Computed values

- initially bare, fully dehydroxylated (siloxane-bridged) α-quartz SiO2(0001) after loss of 3.5 O/nm² and uptake of 2 Cl per O lost, removal of one surface atom as SiCl4(g), periodic surface cell, 1.44 nm² in area: rev-vdW-DF2//r2SCAN+rVV10 (remark: not checked against measurements; a rebuilt layer, which a real surface needn't reach; an upper bound) ΔE_rem (minimum over sites found, any ligands supplied by the surface) 4.16 eV
- dissociation of adsorbed BH2 into adsorbed BH and H on Ru(10-11): harmonic transition-state theory on RPBE//rev-vdW-DF2 log10 k_f(200 °C) in s⁻¹ 12.7, log10 k_f(300 °C) in s⁻¹ 12.8, log10 k_f(400 °C) in s⁻¹ 12.8, log10 of the reverse rate constant in s⁻¹ at 300 °C, per site at unit coverages 9.0
- aqueous conversion of [Ce(SO4)(OH)(H2O)6] (dodecahedral, doublet, ligand bound by 1 sulfuryl O) to [Ce(SO4)(OH)(H2O)4] (octahedral, doublet, ligand bound by 1 sulfuryl O), balanced by liquid water; ligand, in any protonation state: sulfate: PBE0-D3(BJ)/SMD//B3LYP-D4 with no outer waters (remark: not checked against measurements) standard Gibbs free energy change at 25 °C -2.9 kJ/mol
- otherwise clean Ge0.875Sn0.125(001)-(2×1) coherently strained to Ge (−1.9% strain), reaction H* + H* → H2(g) (recombinative desorption) at the two atoms of one dimer (Ge-H and Ge-H), slab model with a 2.56 nm² lateral cell: transition-state theory on HSE06-D3(BJ)//r2SCAN+rVV10 (remark: r2SCAN+rVV10 missed its lab check on barriers; a higher saddle may lie on the way; one random arrangement of the alloy; other bonds change too; the surface rearranged as it relaxed) common logarithm of the reaction rate constant over the barrier (s⁻¹) at T = 300 °C -2.8, common logarithm of the reaction rate constant over the barrier (s⁻¹) at T = 400 °C -0.3, common logarithm of the reaction rate constant over the barrier (s⁻¹) at T = 500 °C 1.5
- Pca2₁ ZrO2 with Ba on 3.12% and Nb on 6.25% of the cation sites, fully relaxed (zero stress), one Zr29Nb2BaO64 SQS realization, single ferroelectric domain, Voigt axes 1 ∥ long lattice vector and 3 ∥ P counted from fluorite: r2SCAN+rVV10 (remark: not checked against measurements) piezoelectric constant e33 -1.83 C m⁻², piezoelectric constant e31 -2.15 C m⁻², piezoelectric constant e32 -2.05 C m⁻², piezoelectric constant e15 -0.24 C m⁻², piezoelectric constant e24 0.86 C m⁻²
- bare Mo(110), ordered monolayer of the thiol C6H6S (R-SH → RS* + ½ H2, R = phenyl), 3.58 molecules per nm², 1 per cell: rev-vdW-DF2 (remark: this kind of calculation missed its lab check; such tilts were far too large) tilt angle of the tails relative to the surface normal 46 °
- o-hafnium(IV) oxide (Pca21, no. 29), Al substitutional on Hf (AlHf), charge +1, spin 1, about C1 symmetry, nucleus: O with 1 Al at 1.95 Å and 2 Hf at 2.05 to 2.20 Å, 2.42 Å from the atom with the most spin: r2SCAN on HSE06 geometries (remark: a lower, rearranged state exists; the electron may be partly the host's own; in a test radical the isotropic part was over 25% off the all-electron value) ¹⁷O Fermi contact term -19.0 MHz, ¹⁷O dipolar hyperfine coupling T (A∥ = a_iso + 2T) -11.6 MHz
- tetragonal Hf2CuSb3 (P-4m2, no. 115), cell and coordinates from the r²SCAN meta-GGA: HSE06 a-axis ρ₀λ figure of merit in the constant-mean-free-path approximation 16.1 ×10⁻¹⁶ Ω m², ρλ along the c axis at constant λ 60.8 ×10⁻¹⁶ Ω m², product of bulk resistivity and electron mean free path ρ_0λ (constant λ, conductivity averaged over directions) 21.3 ×10⁻¹⁶ Ω m²
- the reaction Co(Me-amd)* → Co(CH3NC(CH2)NCH3)* + H* on Si-terminated CoSi2(111), Me-amd: N,N'-dimethylacetamidinate: rev-vdW-DF2 r(C···H) of the scissile bond in the transition structure 1.48 Å, ν‡ (magnitude of the imaginary frequency, fixed slab) 1138 1/cm, Bader charge on the adsorbate in the transition state (net) -1.32 e, ZPE correction to E_a,fwd -0.20 eV
- cubic nickel monoaluminide (NiAl) (Pm-3m, no. 221): r2SCAN+rVV10 on rescaled r2SCAN geometries enthalpy of formation -0.7 eV per atom; vs observed: formation enthalpy -28.3 kcal/mol (CsCl type, 298 K)
- amorphous InGaZnO4, Ga atom (neighbours O at 1.77, 1.79 and 1.88 Å; nearest metal Zn at 2.94 Å; 1.78 Å from the defect) at an O vacancy (charge +1; the missing O was bonded to 2 Ga and 1 Zn; nearest metals Ga at 1.8 Å, Ga at 1.8 Å, Zn at 2.4 Å, Ga at 3.9 Å and In at 3.9 Å): LAK on r2SCAN geometries (remark: a learned potential made the glass; this form is never the stable one in HSE06) local s spin magnetization inside the PAW sphere 0.030 electrons, p-orbital spin population in the atom's PAW sphere 0.064 electrons, n_d↑ − n_d↓ in the atom's PAW sphere 0.013 electrons
- gas-phase dissociative electron attachment e⁻ + TiCl3(NHtBu) → TiCl2(NHtBu) + Cl⁻: ωB97M-V//ωB97X-D3(BJ) (remark: not checked against measurements) E_th (thermochemical, 0 K) 0.33 eV
- wurtzite AlN alloyed with Y at 33.3% of the cation sites, (0001) film, ε_xx = ε_yy = +1%, single SQS cell (Al32Y16N48): LDA (remark: the same calculation in r2SCAN+rVV10 missed its lab check) optical dielectric constant normal to the c-axis 5.63, optical dielectric constant along the c-axis 5.72
- gaseous Zr(SH)2, name: bis(sulfanyl)zirconium: B2GP-PLYP-D3(BJ)//ωB97X-D3(BJ) (remark: not checked against measurements; a ground state's spin is unsure) ionisation energy (vertical) 7.04 eV, adiabatic IP 6.75 eV, adiabatic electron affinity EA_ad 1.43 eV
- gaseous pentamethoxotantalum (Ta(OMe)5), Ta atom (bonded to 5 O), isolated molecular species: PBEsol ΔSCF on r2SCAN+rVV10 geometries (remark: its lab check passed, but lacked some of these elements; its calibration, in a metal, may not carry over; less sure for a transition metal in a compound) Ta 4f7/2 CEBE (vs. vacuum, calibrated to one measured line) 30.85 eV
- Si3N4/Al0.25Ga0.75N system (polar Al0.25Ga0.75N orientations), N atom (bonded to 1 H at 1.04 Å, 2 Si at 1.78 to 1.89 Å and 1 Ga at 2.17 Å; 1.5 Å into the amorphous Si3N4 from the interface at the metal face (0001) of Al0.25Ga0.75N) in a stack: r2SCAN ΔSCF on HSE06 geometries (remark: atoms' shifts narrowly missed their lab check; one small model of the interface; includes this model's interface dipole) ΔBE(N 1s) vs. the Al0.25Ga0.75N interior mean 1.38 eV
- Sn_Ti in a-Ti42Si8N50, site-averaged: r2SCAN (remark: not checked against measurements; a learned potential made the glass; some hops differ from the host atom's; sites were chosen for an easy hop of the host's atom) E_bind to an adjacent Ti vacancy (> 0 for attraction) 0.55 eV
- cubic Zr3In (Pm-3m, no. 221), cell and coordinates from the r²SCAN meta-GGA: r2SCAN ballistic conductance per unit area across the (001) plane 0.502 ×10¹⁵ S/m², ballistic conductance per unit area across the (110) plane 0.508 ×10¹⁵ S/m², ballistic conductance per unit area across the (111) plane 0.489 ×10¹⁵ S/m²
- trigonal Ni2Al3 (P-3m1, no. 164), Si substitutional on Al (SiAl), Al 2d site: r2SCAN + defect scattering theory (remark: not checked against measurements) isotropic average of the dilute-limit defect resistivity per at.% 1.68 μΩ cm per at.%, a-axis residual resistivity per atomic percent in the dilute limit 1.33 μΩ cm per at.%, Δρ_0,c per at.% in the dilute limit 2.37 μΩ cm per at.%
- the reaction Ru(dmbd)(CO)2* → Ru(CO)2* + dmbd* on Ru/Si-terminated CsCl-type RuSi(110), dmbd: 2,3-dimethylbutadiene: rev-vdW-DF2 (remark: this method missed its lab check; the saddle has no imaginary mode on a rigid slab) E_TS − E_IS, with the adsorbed reactant as initial state 1.10 eV
- hexagonal ScBe5 (P6/mmm, no. 191): r2SCAN lattice parameter along the a axis 4.530 Å, c-axis length 3.515 Å; vs observed: a = 4.55, c = 3.5 Å (CaCu5 type)
- amorphous In-Ga-Zn oxide (In:Ga:Zn = 3:1:2), O atom (bonded to 1 In, 1 Ga and 2 Zn; 2.79 Å from the defect) at an O vacancy (charge +2; the missing O was bonded to 1 In and 3 Zn; nearest metals Zn at 2.2 Å, In at 2.3 Å, Zn at 2.5 Å, Zn at 2.5 Å and Zn at 3.4 Å): HSE06 on r2SCAN geometries (remark: such values missed their lab check; a learned potential made the glass) electric quadrupole coupling constant C_Q of the O-17 nucleus 2.45 MHz
- surface-bound CH3C(CH2)CH2 on silicon-terminated tetragonal WSi2(112): r2SCAN+rVV10//rev-vdW-DF2 (remark: the same calculation in rev-vdW-DF2 missed its lab check) formation energy relative to CH4(g) and H2(g) 2.57 eV
- isolated Na⁰–I⁰ atom pair, lowest electronic state found, classical scattering, repulsive part of the potential, Na projectile on a stationary I target, lab-frame energy: scalar-relativistic r2SCAN (remark: not checked against measurements) cross-section for nuclear stopping at an energy of 118 eV 114 eV Å², cross-section for nuclear stopping at an energy of 354 eV 205 eV Å², cross-section for nuclear stopping at an energy of 1181 eV 342 eV Å², cross-section for nuclear stopping at an energy of 3543 eV 479 eV Å²